[DFT (PBE)] TiZrPb2O6 [Amm2, no. 38], -1% [010] uniaxial strain: strain energy = 0.327 meV per atom, uniaxial normal stress (compression negative) = -0.987 GPa
[GFN1-xTB (tight binding)] SnSi7C8 [P3m1, no. 156], (0001) in-plane biaxial strain of +0.8%: strain energy = 2.230 meV per atom, mean biaxial stress (tension positive) = 3.830 GPa
[DFT (PBE)] AlGa6N7 [C2/m, no. 12], (100) biaxial strain, ε∥ = +1%, ε⊥ = 0: strain energy = 2.931 meV per atom, mean biaxial stress (tension positive) = 4.800 GPa
[MACE-MPA-0+D3(BJ) (machine-learned potential)] AlIn2YO6 [R3, no. 146], -0.8% [0001] uniaxial strain: strain energy = 0.462 meV per atom, uniaxial normal stress (compression negative) = -1.510 GPa
[MACE-MPA-0 (machine-learned potential)] NiSi [Pmmn], -2.4% uniaxial strain along [010] (remark: doubtful: it relaxed to a cell whose proportions differ from the given one's by over 8%): strain energy = 1.993 meV per atom, uniaxial normal stress (compression negative) = -2.268 GPa
[rigid-ion Morse (force field)] ZnMgO2 [P3m1, no. 156], (0001) biaxial strain, ε∥ = +3%, ε⊥ = 0: strain energy = 19.39 meV per atom, mean biaxial stress (tension positive) = 8.132 GPa
[DFT (PBEsol)] TiHfSrBaO6 [Pmmm, no. 47], +1.5% [001] uniaxial strain: strain energy = 2.567 meV per atom, uniaxial normal stress (compression negative) = 4.185 GPa
[PET-OMAD-S (machine-learned potential)] R8 Si [R-3, no. 148], -1% [0001] uniaxial strain: strain energy = 0.625 meV per atom, uniaxial normal stress (compression negative) = -0.784 GPa
[DFT (PBE)] NbAlLu4O10 [Cc, no. 9], (001) biaxial strain, ε∥ = +4.5%, ε⊥ = 0 (remark: doubtful): strain energy = 26.30 meV per atom
[non-SCC DFTB (tight binding)] high quartz (SiO2), uniaxially strained by +1.5% along [1-100], zero transverse strain: strain energy = 1.895 meV per atom, uniaxial normal stress (compression negative) = 3.119 GPa
[PET-OMAD-S (machine-learned potential)] TiZrBa2O6 [Amm2, no. 38], (001) in-plane biaxial strain of +2%: strain energy = 9.727 meV per atom, mean biaxial stress (tension positive) = 5.456 GPa
[PET-OMat-S (machine-learned potential)] GaAl5P3As3 [P3m1], +2% biaxial strain in the (0001) plane: strain energy = 8.767 meV per atom, mean biaxial stress (tension positive) = 3.082 GPa
[PET-OMat-S (machine-learned potential)] Re2CaBaH18 [P-3m1, no. 164], +1.2% [0001] uniaxial strain: strain energy = 0.236 meV per atom, uniaxial normal stress (compression negative) = 0.711 GPa
[MACE-MPA-0 (machine-learned potential)] Ni6PtCoSi4 [Pm, no. 6], +0.8% [010] uniaxial strain: strain energy = 0.452 meV per atom, uniaxial normal stress (compression negative) = 1.597 GPa
[PET-OMat-S (machine-learned potential)] Nb3TaAs2P2 [Cm, no. 8], -2.4% [010] uniaxial strain: strain energy = 6.269 meV per atom, uniaxial normal stress (compression negative) = -4.985 GPa
[PET-OMAD-S+D3(BJ) (machine-learned potential)] Ga4TeSe3 [P3m1, no. 156], -0.75% [1-100] uniaxial strain: strain energy = 0.311 meV per atom, uniaxial normal stress (compression negative) = -0.574 GPa